DFT results

SnSe in P3m1 ((0001)-plane biaxial strain: +1.2%) was studied in DFT-LDA, where its DOS within ~0.2 eV of EF equals 0.066 states/eV per atom.
Ce3GaN in Pm-3m was studied in AM05, where its DOS within ~0.2 eV of EF equals 2.152 states/eV per atom, its spin polarisation in the vicinity of the Fermi level equals 32.22 %, its VRH shear modulus G equals 50.29 GPa, its isotropic Young's modulus in the Voigt–Reuss–Hill (VRH) scheme equals 125.2 GPa, its elastic stiffness coefficient c11 equals 176.8 GPa and its elastic stiffness coefficient c12 equals 33.95 GPa.